{"formula": "F2Y", "sg": "Fm-3m", "xc": "PBE", "largest atomic magnetic moment [μB]": 0.22, "magnetization [T]": 0.23, "magnitude of the spin polarization at the Fermi level [%]": 22, "energy advantage of parallel spin alignment over the best alternative arrangement [meV per magnetic atom]": 43}
{"formula": "N3ScW", "sg": "Pnma", "xc": "HSE06", "theoretical band gap [eV]": 0.47}
{"formula": "NaCaVF5", "sg": "Pmc21", "xc": "r²SCAN+U", "V/N [Å3/atom]": 11.9}
{"formula": "HfOS", "sg": "P213", "xc": "PBE", "magnetization M [μ_B/atom]": 0.00}
{"formula": "CsLu2O4Rb", "sg": "Pnma", "xc": "HSE06", "formation energy per atom [eV/atom]": -2.70}
{"formula": "AlLa2NO3", "sg": "Cmcm", "xc": "r2SCAN", "V/N [Å3/atom]": 13.0}
{"formula": "MnO3V", "sg": "R-3", "xc": "r2SCAN", "volumetric mass density [g/cm3]": 4.92, "E_compound − E_competing phases [meV atom⁻¹]": 1}
{"formula": "CdSi2As2", "sg": "P1", "xc": "r2SCAN", "formation energy per atom [eV/atom]": -0.10}
{"formula": "Cd4Ge3Li7Rh2", "sg": "P-4m2", "xc": "r2SCAN", "theoretical band gap [eV]": 0.00}
{"formula": "As2Ir2Sr", "sg": "I4/mmm", "xc": "r2SCAN", "volumetric mass density [g/cm3]": 10.23, "E_compound − E_competing phases [meV atom⁻¹]": 29, "atomization energy per atom [eV/atom]": 5.05, "total density of states (TDOS) at EF [per eV per atom]": 0.41}
{"formula": "AgCs2F6", "sg": "I4/mmm", "xc": "r²SCANh", "largest atomic magnetic moment [μB]": 0.39, "magnetization [T]": 0.00, "energy advantage of parallel spin alignment over the best alternative arrangement [meV per magnetic atom]": 0.0}
{"formula": "MgNiP2S6", "sg": "C2/m", "xc": "r²SCAN+rVV10", "V/N [Å3/atom]": 19.6}
{"formula": "orthorhombic AgCl2Cs", "xc": "HSEsol", "formation energy per atom [eV/atom]": -1.38}
{"formula": "BaH3NaPd", "sg": "P63/mmc", "xc": "r2SCAN", "ε∞ (r2SCAN)": 5.51}
{"formula": "GeTe5Tl2", "sg": "I4/mcm", "case": "no spin", "experimental value": "GeTe5Tl2 (tetragonal, P4/mbm): density = 7.34 g/cm³ (X-ray density)", "xc": "r²SCAN+rVV10", "volumetric mass density [g/cm3]": 7.16, "atomization energy per atom [eV/atom]": 2.84, "total density of states (TDOS) at EF [per eV per atom]": 0.058}
{"formula": "Fe2Ge3As3", "sg": "C2", "xc": "r2SCAN", "magnetization M [μ_B/atom]": 0.00}
{"formula": "ordered CoSb0.5As2.5", "sg": "C2/m", "xc": "PBE", "magnetization M [μ_B/atom]": 0.00}
{"formula": "Ba2CuF6", "sg": "Cmce", "xc": "PBE", "volumetric mass density [g/cm3]": 5.22, "E_compound − E_competing phases [meV atom⁻¹]": 12, "atomization energy per atom [eV/atom]": 4.69}
{"formula": "Cr2Mg3O6", "sg": "C2/m", "xc": "r²SCAN+U", "V/N [Å3/atom]": 9.7}
{"formula": "RbEuBi", "sg": "P4/nmm", "xc": "r²SCAN+rVV10", "formation energy per atom [eV/atom]": -0.81}
{"formula": "Ge3Ir2SbU2", "sg": "Immm", "xc": "PBE", "formation energy per atom [eV/atom]": -0.39}
{"formula": "ClFe3O10Te3", "sg": "P21/c", "xc": "r²SCAN+U", "shear modulus μ [GPa]": 40.4, "Young modulus [GPa]": 101}
{"formula": "Co2LiO4", "sg": "I41/amd", "xc": "r²SCAN+U", "theoretical Eg^dir [eV]": 1.68}
{"formula": "Bi3Br2O4", "sg": "Cmmm", "xc": "r²SCAN+rVV10", "magnetization M [μ_B/atom]": 0.00}